{"compound": "triclinic NbSe₂Br₂", "space_group": "P1̄, No. 2", "method": "HSE06", "calculated energy band gap [eV]": 1.85}
{"compound": "monoclinic SbHSF₁₀", "space_group": "P2₁/c, No. 14", "method": "r²SCAN+rVV10", "per-atom electron population of the occupied S(3p) states": 1.8, "sulfur 3p band centre (filled states only, valence band top at zero) [eV]": -5.91, "per-atom electron population of the occupied F(2p) states": 5.4, "fluorine 2p band centre (filled states only, valence band top at zero) [eV]": -2.16}